DFT results

ion-pair process e⁻ + AlH(NH3) → [AlH]⁻ + [NH3]⁺ + e⁻ (gas phase); CCSD(T)//ωB97X-D3(BJ) (remark: not checked against measurements); reaction threshold energy from thermochemistry at 0 K 10.45 eV
Be-substituted wurtzite ZnO (25% cation-site substitution), single-domain (0001) epitaxial film, 0% biaxial strain, alloy modeled by one Zn36Be12O48 SQS; DFT-r2SCAN (remark: not checked against measurements); stiffness coefficient C11 243 GPa; stiffness coefficient C12 129 GPa; stiffness coefficient C13 112 GPa; stiffness coefficient C33 248 GPa; stiffness coefficient C44 52 GPa
amorphous indium-zinc oxide (1:3 In:Zn), O atom (bonded to 2 In and 2 Zn; 3.17 Å from the defect) at an O vacancy (charge +2; the missing O was bonded to 4 In; nearest metals In at 2.2 Å, In at 2.5 Å, In at 2.6 Å, In at 2.6 Å and Zn at 2.9 Å); HSE06 on r2SCAN geometries (remark: such values missed their lab check; a learned potential made the glass); ¹⁷O QCC (C_Q) 2.57 MHz
O substituting for one Si atom in the outermost atomic layer of Si-terminated ZrSi2(021), axes c < a < b, O relaxes off the site; rev-vdW-DF2 (remark: this method missed its lab check on pure metals); E_f(O_Si) referenced to H2O(g) − H2(g) and solid Si -1.03 eV; impurity segregation energy, E(this site) − E(same site type 5.6 Å deep) -2.28 eV
(105)[010] STGB in C11b WSi2; RPBE (remark: not checked against measurements); γGB 1.630 J/m2
O-adsorbed NiAl(110) (θ = 26.0 O/nm², initially adsorbate-free surface), removal of one surface atom as NiO(g), 0.92 nm² supercell; rev-vdW-DF2//r2SCAN+rVV10 (remark: not checked against measurements; a rebuilt layer, which a real surface needn't reach; an upper bound); E_rem, lowest value among the sites found, any ligands sourced from the surface 7.29 eV
glassy InGaZnO4, In atom (bonded to 5 O and 1 H; to 6 O without the defect; 2.21 Å from the defect) at an O vacancy holding two H (charge +2; as one H on metal and a hydroxyl; the missing O was bonded to 1 In and 2 Ga; nearest metals Ga at 1.9 Å, Ga at 2.1 Å, In at 2.3 Å, Zn at 2.9 Å and Zn at 3.1 Å); DFT-r2SCAN (remark: such values missed their lab check, which had only other elements; a learned potential made the glass; includes a lasting rearrangement of the glass; the sign means little, as η is near 1); QCC C_Q for In-115 -224 MHz; ηQ 0.91
gaseous SnMe3(NEt2), name: (diethylamido)trimethyltin; ωB97M-V without VV10//ωB97X-D3(BJ); permanent dipole moment (PDM) 0.59 D
(In, Ta):ZrO2, antipolar orthorhombic Pbca, In/(all cations) = 3.12%, Ta/(all cations) = 3.12%, unstressed, disorder represented by a single Zr30InTaO64 quasirandom cell; r2SCAN+rVV10 (remark: not checked against measurements); shortest cell edge in the pseudocubic setting 5.029 angstrom; intermediate pseudocubic lattice parameter 5.082 angstrom; maximum pseudocubic lattice parameter 5.256 angstrom
monoclinic ZrO2 in P21/c, Ga migration by the interstitial mechanism, path: the lowest for long-range travel within one plane, charge +3; DFT-PBEsol (remark: a rival form or path lies close; not checked against measurements); lowest eigenvalue of the saddle-point elastic dipole tensor relative to the orientation-averaged ground state (positive for lattice expansion) -7.9 eV; middle eigenvalue of ΔP = P_saddle − ⟨P_ground state⟩, with ⟨ ⟩ the average over orientations (positive for lattice expansion) 15.5 eV; largest principal value of the saddle-point elastic dipole tensor relative to the orientationally averaged ground-state dipole tensor (positive for lattice expansion) 19.6 eV
RhAl (rhodium aluminide) in Pm-3m, slip along [001] on the (110) plane; RPBE on r2SCAN geometries (remark: not checked against measurements); γ_usf with in-plane atomic positions held fixed and relaxation along the plane normal 1293 mJ/m²
reaction HBr* + O* → OH* + Br* on Mo/N-terminated β-Mo2N(001); rev-vdW-DF2 (remark: not checked against measurements); reaction energy at infinite separation of the adsorbed species -1.85 eV
α-cristobalite SiO2(101) at a single-silanol coverage of 4.9 groups/nm², etch step (*O)3Si(CF3) + H2O(g) → (*O)3Si(OH) + CHF3(g) (H2O replacing CF3), cell area 1.63 nm²; HSE06-D3(BJ)//r2SCAN+rVV10; lowest unoccupied eigenvalue of the reacted slab, referenced to the vacuum level, with no gas-phase products present -1.44 eV
gaseous Ti(NH2)(NMe2)⁻, doublet, anion of: amido(dimethylamido)titanium; PBE0-D3(BJ)//ωB97X-D3(BJ); electronic energy of the quartet relative to the doublet 0.28 eV
CH3CH2CH3 adsorbed on the (111) facet of CoSi2 with Si as the terminating layer; detailed balance with unit sticking on rev-vdW-DF2 (remark: this method missed its lab check on binding energies); base-10 logarithm of the desorption rate constant in s⁻¹ at 200 °C 12.5; base-10 logarithm of the desorption rate constant in s⁻¹ at 300 °C 12.8; base-10 logarithm of the desorption rate constant in s⁻¹ at 400 °C 13.1
bare (100) face of TiN, C atom (bonded to 2 H and 2 C; one of 2 alike) of intact adsorbed BuSH, adsorbed at an areal density of 0.86/nm²; RPBE ΔSCF on r2SCAN+rVV10 geometries (remark: not checked against measurements; the hole is probably overscreened in this small cell); core-level C 1s binding-energy shift (relative to C bonded to 2 H and 2 C in gaseous BuSH, 1.52 and 1.53 Å from its heavy neighbours, after adding the adsorbate-free surface's work function) -1.58 eV
bare Si(001) slab with the (2×1) reconstruction, band of the antisymmetric Si-H stretch of SiH3 bonded to Si (one mode per cell) at the reacting site after the step Si2H6(g) → Si2H5* + H* (at the two atoms of one dimer (bare Si and bare C)), 2.4 nm² surface cell; r2SCAN+rVV10 (remark: not checked against measurements; this method's intensities are noisy on Si and Ge, and weak ones by twofold or more; the product may have lower forms); infrared intensity I⊥ (per cell, field perpendicular to the surface plane) 40 km/mol
Mo vacancy on Al/Mo-terminated A15 Mo3Al(100), non-reconstructed surface, lowest-γ termination; DFT-PBEsol (remark: the same calculation in r2SCAN missed its lab check on pure metals' adatoms; a lower path may exist; this ideal face wouldn't be stable in equilibrium); energy barrier to surface migration in the faster of two mutually perpendicular directions 1.49 eV; activation energy of diffusion, formation plus migration (along the faster of two perpendicular surface axes, stoichiometric crystal at 300 °C) 2.58 eV; slow-axis migration energy (slower of two orthogonal surface axes) 2.94 eV; activation energy of diffusion, formation plus migration (along the slower of two perpendicular surface axes, stoichiometric crystal at 300 °C) 4.02 eV
ZnO (hexagonal, P63mc) with 6.25% I occupancy on the O site (2.6×10²¹ cm⁻³), periodic neutral impurities, r2SCAN lattice of the undoped host, spin-orbit coupling neglected; LAK on r2SCAN geometries (remark: the same calculation in HSE06 missed its lab check); theoretical electron-induced band gap change in the pristine host (jellium model, equal carrier density) -0.026 eV; optical band gap widening (undoped host, same electron concentration, jellium background) 1.948 eV; electron optical mass in the jellium-doped pure host at equal carrier density 0.579 m_0; bare plasma energy of the jellium-doped host at the same electron density 2.51 eV
Al0.83Sc0.17N in the NaCl (B1) structure containing 16.7% gallium on the metal sites, unstressed, disorder represented by a single Al32Sc8Ga8N48 quasirandom cell; DFT (LDA) (remark: the same calculation in r2SCAN+rVV10 missed its lab check); energy referenced to the wurtzite polymorph 210.0 meV per formula unit
gaseous MoF4Cl2⁺, doublet, cation of: dichlorotetrafluoromolybdenum; ωB97X-D3(BJ); center-to-ligand Mo-F separation 1.792 angstrom; minimum center–ligand bond length r(Mo–Cl) 2.128 angstrom; longest Mo–Cl distance from the central atom to a ligand 2.779 angstrom; angle Cl-Mo-Cl 180 deg; Cl-Mo-F bond angle (min.) 77 deg; θ_max(Cl–Mo–F) 103 deg
interstitial hydrogen near the interface between amorphous Al2O3 and the underlying amorphous In3GaZn2O8, depth 2.3 Å from interface 1 into amorphous Al2O3, bonded to 1 O (charge +1), to 1 Ga + 1 In (charge -1), EF at VBM(a-In3GaZn2O8), relative to gas-phase H2 molecules; HISS (remark: one site in one model; its depth differs with its charge; not checked against measurements); E^f (q = -1) 4.23 eV
Mg at the Σ11 (113)[1-10] symmetric tilt grain boundary in fcc Ir, one solute atom per 0.86 nm²; DFT-r2SCAN (remark: not checked against measurements); ΔE_seg,FS from substitutional bulk Ir, minimum-energy site on either fracture surface, negative if bound -1.34 eV
F3NO → NF3 + O (gas phase); ωB97M-V//ωB97X-D3(BJ) (remark: not checked against measurements); dissociation energy at 0 K 2.89 eV
N-terminated ε-TaN(10-11) with an adsorbed layer of OH, supercell area of 1.12 nm²; rev-vdW-DF2 (remark: not checked against measurements; at best metastable in rev-vdW-DF2); adsorbate formation energy averaged over the layer, 11.6 nm⁻², with chemical potentials set by H2O(g) and H2(g) -1.41 eV; adsorbate formation energy averaged over the layer, 12.5 nm⁻², with chemical potentials set by H2O(g) and H2(g) -1.23 eV
reaction Ta((CH3)3CN)(N(CH3)2)2* → Ta((CH3)3CN)(N(CH3)2)* + N(CH3)2* on Al-terminated Al3Ta(110); harmonic transition-state theory on r2SCAN+rVV10//rev-vdW-DF2 (remark: the same calculation in rev-vdW-DF2 missed its lab check on barriers); lg(k_fwd/s⁻¹) at 200 °C 5.5; lg(k_fwd/s⁻¹) at 300 °C 6.8; lg(k_fwd/s⁻¹) at 400 °C 7.8; lg(k_rev/s⁻¹) at 300 °C, site-normalised, unit coverages 3.5
SiBrCl3 adsorbed on the (10-12) facet of NbSi2 with Si as the terminating layer; RPBE//rev-vdW-DF2 (remark: the same calculation in rev-vdW-DF2 missed its lab check); E_ads (negative if bound) 0.23 eV; formation energy relative to HCl(g), SiH4(g), HBr(g) and H2(g) -2.48 eV
gas-phase dissociative ionization e⁻ + SiF3(acac) → SiF3⁺ + acac + 2 e⁻, acac: acetylacetonato; PBE0-D3(BJ)//ωB97X-D3(BJ) (remark: not checked against measurements); reaction threshold energy from thermochemistry at 0 K 13.85 eV
gas-phase reaction As(OMe)3 + NH3 → As(NH2)(OMe)2 + MeOH; r2SCAN-D4//PBE0-D3(BJ) (remark: not checked against measurements; the barrier from the reactants' complex may be much higher); apparent enthalpy barrier of the single step at 298 K, relative to infinitely separated reactants 109.3 kJ/mol
wurtzite ZnS, 180° domain wall, (21-30) wall plane, IDB* wall with one kink per 2.5 unit cells, moving by kink propagation, +4% biaxial strain in the basal plane; HSE06 on r2SCAN+rVV10 geometries (remark: not checked against measurements); domain wall energy per unit area 109.9 mJ/m²; domain-wall sideways-motion barrier per unit area (entire wall advancing one step) 67.7 mJ/m²
gaseous VO(NH2), name: amidooxovanadium; r2SCAN-D4//ωB97X-D3(BJ) (remark: not checked against measurements); IE_v 7.69 eV; adiabatic IE 7.17 eV; vertical electron affinity 1.25 eV; adiabatic EA 1.36 eV; vertical electron detachment energy of the anion 1.38 eV
filled β-Mn-type Mo3Pt2N, cell and coordinates from the r²SCAN meta-GGA; LAK; ⟨vF⟩ 2.32 ×10⁵ m/s